formula; symmetry; system; functional; remark; lattice thermal conductivity (LTC) at T = 200 K [W m-1 K-1]; lattice thermal conductivity (LTC) at T = 400 K [W m-1 K-1]; lattice thermal conductivity (LTC) at T = 600 K [W m-1 K-1]
c-BN; -; Hf_B, charge +1, no free-carrier scattering, 1e20 defects/cm³; PBEsol (partly with r2SCAN force constants) + T-matrix and Boltzmann transport; "the same calculation in r2SCAN missed its lab check on dopants that give free carriers; the defect's scattering is probably a little low; from a small supercell, whose images affect the defect strongly"; 266; 260; 237
rhombohedral zinc indium gallium oxide ZnInGaO₄; R3m, #160; Sb_Zn, ordered model, charge +3, no free-carrier scattering, 1e20 defects/cm³, averaged over directions; PBEsol (partly with r2SCAN force constants) + T-matrix and Boltzmann transport; "the same calculation in r2SCAN missed its lab check on dopants that give free carriers; the defect's scattering is probably a little low; the real, disordered material conducts heat much less well"; 26.9; 12.9; 8.59
3C-SiC; F-43m; Ru on C's site, neutral, 1e20 defects/cm³; r2SCAN + T-matrix and Boltzmann transport; "this method missed its lab check; may not be converged in the phonon mesh"; 252; 163; 121
zinc-blende Ge₀.₅Si₀.₅; -; Alᵢ, ordered model, charge +1, no free-carrier scattering, 1e20 defects/cm³; r2SCAN + T-matrix and Boltzmann transport; "this method missed its lab check on dopants that give free carriers; the real, disordered material conducts heat much less well"; 100; 55.8; 40.3
diamond (C); -; Li_C, charge +1, 2 unpaired electrons, Li relaxed off the site, no free-carrier scattering, 1e20 defects/cm³; HSE06 (partly with r2SCAN force constants) + T-matrix and Boltzmann transport; "the same calculation in r2SCAN missed its lab check on dopants that give free carriers; leaves out scattering by the defect's spin or reorientation; from a small supercell, whose images affect the defect strongly; rough, as a distortion around the defect is nearly unstable"; 1390; 561; 462
gallium arsenide GaAs; -; Mgᵢ, charge +2, no free-carrier scattering, 1e20 defects/cm³; r2SCAN + T-matrix and Boltzmann transport; "this method missed its lab check on dopants that give free carriers; the defect's scattering is probably a little low"; 43.9; 23.0; 15.6
β-Ga₂O₃; -; Cu_Ga, octahedral Ga site, neutral, 2 unpaired electrons, 1e20 defects/cm³, averaged over directions; r2SCAN + T-matrix and Boltzmann transport; "this method missed its lab check; leaves out scattering by the defect's spin or reorientation"; 30.6; 13.2; 8.48
zinc-blende InAs; F-43m; Sb on As's site, neutral, 1e20 defects/cm³; HSE06 (partly with r2SCAN force constants) + T-matrix and Boltzmann transport; the same calculation in r2SCAN missed its lab check; 34.3; 16.5; 10.4
sapphire (Al₂O₃); -; Pd_Al, charge +1, no free-carrier scattering, 1e20 defects/cm³, averaged over directions; HSE06 (partly with r2SCAN force constants) + T-matrix and Boltzmann transport; "the same calculation in r2SCAN missed its lab check on dopants that give free carriers; the defect's scattering is probably a little low"; 49.8; 21.9; 14.7
aluminum nitride AlN; -; Sn_Al, charge -1, no free-carrier scattering, 1e20 defects/cm³, averaged over directions; HSE06 (partly with r2SCAN force constants) + T-matrix and Boltzmann transport; "the same calculation in r2SCAN missed its lab check on dopants that give free carriers; the defect's scattering is probably a little low"; 119; 80.7; 62.1
Si; -; Znᵢ, neutral, 1e20 defects/cm³; r2SCAN + T-matrix and Boltzmann transport; this method missed its lab check; 110; 59.7; 42.2
zinc-blende InP; F-43m; vacancy on P's site, charge +3, no free-carrier scattering, 1e20 defects/cm³; HSE06 (partly with r2SCAN force constants) + T-matrix and Boltzmann transport; "the same calculation in r2SCAN missed its lab check on dopants that give free carriers; the defect's scattering is probably a little low; a lower structure may have been missed; this charge state may not be the stable one"; 22.6; 14.0; 10.3